Within r2SCAN+rVV10, Ag₂InSbO₆ (space group Pnnn) (remark: the magnetic order is undecided) is found to have a net spin moment of 0.10 μ_B/atom.